DFT results

compound; space group; case; theory; remark; result
rocksalt magnesium monoxide; -; boron–vacancy complex (B_{Mg}–Va_{Mg}), lowest-energy configuration for each charge state; HSE06; "the supercell may bias an open shell's anisotropy; not checked against measurements"; "lowest principal value of the elastic dipole (positive if it expands the crystal) (charge 0) -2.7 eV; middle principal value of the elastic dipole (positive if it expands the crystal) (charge 0) 0.5 eV; highest principal value of the elastic dipole (positive if it expands the crystal) (charge 0) 6.8 eV"
monoclinic zirconium(IV) oxide; P2₁/c; oxygen-site fluorine, lowest-energy configuration for each charge state; DD-r²SCAN; not checked against measurements; "lowest principal value of the elastic dipole (positive if it expands the crystal) (charge +1, Fermi level at the valence band top) -3.4 eV; middle principal value of the elastic dipole (positive if it expands the crystal) (charge +1, Fermi level at the valence band top) 1.2 eV; highest principal value of the elastic dipole (positive if it expands the crystal) (charge +1, Fermi level at the valence band top) 2.7 eV"
InGaZnO₄ (indium gallium zinc oxide); P2/m; magnesium–oxygen complex (Mg_{Zn}–Oᵢ), cation-ordered supercell, global-minimum configuration found per charge state; HSE06; "the supercell may bias an open shell's anisotropy; not checked against measurements"; "lowest principal value of the elastic dipole (positive if it expands the crystal) (charge +1, Fermi level at the valence band top) 8.6 eV; middle principal value of the elastic dipole (positive if it expands the crystal) (charge +1, Fermi level at the valence band top) 9.3 eV; highest principal value of the elastic dipole (positive if it expands the crystal) (charge +1, Fermi level at the valence band top) 14.6 eV"
C; Fd-3m; vacancy of C next to a vacancy of C, in its lowest form at each charge; DD-r²SCAN; the spin is unsure; "lowest principal value of the elastic dipole (positive if it expands the crystal) (charge -1, Fermi level at the valence band top) -4.1 eV; middle principal value of the elastic dipole (positive if it expands the crystal) (charge -1, Fermi level at the valence band top) -0.8 eV; highest principal value of the elastic dipole (positive if it expands the crystal) (charge -1, Fermi level at the valence band top) 5.4 eV"
elemental silicon-I; -; substitutional zinc atom, lowest-energy configuration for each charge state; HSE06; -; "lowest principal value of the elastic dipole (positive if it expands the crystal) (charge -1, Fermi level at the valence band top) -3.0 eV; middle principal value of the elastic dipole (positive if it expands the crystal) (charge -1, Fermi level at the valence band top) 4.2 eV; highest principal value of the elastic dipole (positive if it expands the crystal) (charge -1, Fermi level at the valence band top) 4.2 eV"
beta-trisilicon tetranitride; P6₃/m; silicon-site silver, lowest-energy configuration for each charge state; r2SCAN; "the supercell may bias an open shell's anisotropy; not checked against measurements"; "lowest principal value of the elastic dipole (positive if it expands the crystal) (charge -2, Fermi level at the valence band top) 16.0 eV; middle principal value of the elastic dipole (positive if it expands the crystal) (charge -2, Fermi level at the valence band top) 27.6 eV; highest principal value of the elastic dipole (positive if it expands the crystal) (charge -2, Fermi level at the valence band top) 27.9 eV"
hexagonal lanthanum sesquioxide; P-3m1; hydrogen–hydrogen complex (Hᵢ–Hᵢ), lowest-energy configuration for each charge state; r2SCAN; not checked against measurements; "lowest principal value of the elastic dipole (positive if it expands the crystal) (charge 0) 1.0 eV; middle principal value of the elastic dipole (positive if it expands the crystal) (charge 0) 2.9 eV; highest principal value of the elastic dipole (positive if it expands the crystal) (charge 0) 3.6 eV"
wurtzite AlN; P63mc; Ge on Al's site next to interstitial H, in its lowest form at each charge; HSE06; not checked against measurements; "lowest principal value of the elastic dipole (positive if it expands the crystal) (charge 0) 2.7 eV; middle principal value of the elastic dipole (positive if it expands the crystal) (charge 0) 3.1 eV; highest principal value of the elastic dipole (positive if it expands the crystal) (charge 0) 8.5 eV"
rutile SnO2; P42/mnm; Al on Sn's site next to a vacancy of O, in its lowest form at each charge; HSEsol; "the supercell may bias an open shell's anisotropy; not checked against measurements"; "lowest principal value of the elastic dipole (positive if it expands the crystal) (charge +2, Fermi level at the valence band top) -21.3 eV; middle principal value of the elastic dipole (positive if it expands the crystal) (charge +2, Fermi level at the valence band top) -6.6 eV; highest principal value of the elastic dipole (positive if it expands the crystal) (charge +2, Fermi level at the valence band top) 7.6 eV"
beta-gallium sesquioxide; C2/m; magnesium–hydrogen complex (Mg_{Ga}–Hᵢ), lowest-energy configuration for each charge state; HSE06; "the supercell may bias an open shell's anisotropy; not checked against measurements"; "lowest principal value of the elastic dipole (positive if it expands the crystal) (charge +1, Fermi level at the valence band top) 2.1 eV; middle principal value of the elastic dipole (positive if it expands the crystal) (charge +1, Fermi level at the valence band top) 6.8 eV; highest principal value of the elastic dipole (positive if it expands the crystal) (charge +1, Fermi level at the valence band top) 9.9 eV"
wurtzite zinc monoxide; P6₃mc; copper–lithium complex (Cu_{Zn}–Li_{Zn}), lowest-energy configuration for each charge state; HSE06; not checked against measurements; "lowest principal value of the elastic dipole (positive if it expands the crystal) (charge 0) -3.9 eV; middle principal value of the elastic dipole (positive if it expands the crystal) (charge 0) -3.8 eV; highest principal value of the elastic dipole (positive if it expands the crystal) (charge 0) -1.4 eV"
zinc-blende SiGe; F-43m; Cr on Si's site, an ordered alloy, in its lowest form at each charge; HSE06; not checked against measurements; "lowest principal value of the elastic dipole (positive if it expands the crystal) (charge -1, Fermi level at the valence band top) -0.3 eV; middle principal value of the elastic dipole (positive if it expands the crystal) (charge -1, Fermi level at the valence band top) 0.5 eV; highest principal value of the elastic dipole (positive if it expands the crystal) (charge -1, Fermi level at the valence band top) 8.9 eV"
4H-SiC; P63mc; interstitial Ar, in the lowest form on its migration path; DD-r²SCAN; not checked against measurements; "lowest principal value of the elastic dipole (positive if it expands the crystal) (charge 0) 16.0 eV; middle principal value of the elastic dipole (positive if it expands the crystal) (charge 0) 16.0 eV; highest principal value of the elastic dipole (positive if it expands the crystal) (charge 0) 54.4 eV"
rocksalt titanium(III) nitride; Fm-3m; titanium-site rhenium; r2SCAN; not checked against measurements; "lowest principal value of the elastic dipole (positive if it expands the crystal) 0.7 eV; middle principal value of the elastic dipole (positive if it expands the crystal) 1.6 eV; highest principal value of the elastic dipole (positive if it expands the crystal) 1.6 eV"
cubic BAs; F-43m; interstitial O, in the lowest form on its migration path; PBEsol; not checked against measurements; "lowest principal value of the elastic dipole (positive if it expands the crystal) (charge 0) 2.6 eV; middle principal value of the elastic dipole (positive if it expands the crystal) (charge 0) 3.8 eV; highest principal value of the elastic dipole (positive if it expands the crystal) (charge 0) 25.0 eV"
monoclinic HfO2; P21/c; Mg on Hf's site, in its lowest form at each charge; HSE06; not checked against measurements; "lowest principal value of the elastic dipole (positive if it expands the crystal) (charge -2, Fermi level at the valence band top) -1.9 eV; middle principal value of the elastic dipole (positive if it expands the crystal) (charge -2, Fermi level at the valence band top) -1.4 eV; highest principal value of the elastic dipole (positive if it expands the crystal) (charge -2, Fermi level at the valence band top) 7.3 eV"
α-aluminum(III) oxide; -; fluorine–nitrogen complex (F_{O}–N_{O}), lowest-energy configuration for each charge state; DD-r²SCAN; "the pair may not be bound; not checked against measurements"; "lowest principal value of the elastic dipole (positive if it expands the crystal) (charge +2, Fermi level at the valence band top) 3.0 eV; middle principal value of the elastic dipole (positive if it expands the crystal) (charge +2, Fermi level at the valence band top) 5.4 eV; highest principal value of the elastic dipole (positive if it expands the crystal) (charge +2, Fermi level at the valence band top) 21.0 eV"
low quartz (silicon(IV) oxide); -; zirconium interstitial, ground-state configuration along the migration path; r2SCAN; "the supercell may bias an open shell's anisotropy; not checked against measurements"; "lowest principal value of the elastic dipole (positive if it expands the crystal) (charge +2, Fermi level at the valence band top) -1.3 eV; middle principal value of the elastic dipole (positive if it expands the crystal) (charge +2, Fermi level at the valence band top) 1.1 eV; highest principal value of the elastic dipole (positive if it expands the crystal) (charge +2, Fermi level at the valence band top) 8.0 eV"
wurtzite GaN; P63mc; Si on Ga's site next to interstitial H, in its lowest form at each charge; HSE06; not checked against measurements; "lowest principal value of the elastic dipole (positive if it expands the crystal) (charge 0) -6.2 eV; middle principal value of the elastic dipole (positive if it expands the crystal) (charge 0) -3.1 eV; highest principal value of the elastic dipole (positive if it expands the crystal) (charge 0) -1.0 eV"
α-MoSi2; I4/mmm; S on Si's site; RPBE; not checked against measurements; "lowest principal value of the elastic dipole (positive if it expands the crystal) -0.5 eV; middle principal value of the elastic dipole (positive if it expands the crystal) 2.2 eV; highest principal value of the elastic dipole (positive if it expands the crystal) 2.2 eV"
C54 titanium disilicide; Fddd; carbon interstitial, ground-state configuration along the migration path; RPBE; "a rival form or path lies close; not checked against measurements"; "lowest principal value of the elastic dipole (positive if it expands the crystal) -2.4 eV; middle principal value of the elastic dipole (positive if it expands the crystal) -1.0 eV; highest principal value of the elastic dipole (positive if it expands the crystal) 13.5 eV"
face-centered cubic aluminium; -; copper–vacancy pair (Cu_{Al}–Va_{Al}), ground-state configuration along the migration path; PBEsol; "a rival form or path lies close; this method missed its lab check"; "lowest principal value of the elastic dipole (positive if it expands the crystal) -7.1 eV; middle principal value of the elastic dipole (positive if it expands the crystal) -5.4 eV; highest principal value of the elastic dipole (positive if it expands the crystal) -5.2 eV"
zincblende gallium monophosphide; F-43m; vacancy–hydrogen complex (Va_{Ga}–Hᵢ), lowest-energy configuration for each charge state; DD-r²SCAN; not checked against measurements; "lowest principal value of the elastic dipole (positive if it expands the crystal) (charge -2, Fermi level at the valence band top) -5.4 eV; middle principal value of the elastic dipole (positive if it expands the crystal) (charge -2, Fermi level at the valence band top) -2.7 eV; highest principal value of the elastic dipole (positive if it expands the crystal) (charge -2, Fermi level at the valence band top) -2.7 eV"
theta-CuAl2; I4/mcm; Pt on Cu's site; r2SCAN; not checked against measurements; "lowest principal value of the elastic dipole (positive if it expands the crystal) 3.5 eV; middle principal value of the elastic dipole (positive if it expands the crystal) 3.5 eV; highest principal value of the elastic dipole (positive if it expands the crystal) 5.0 eV"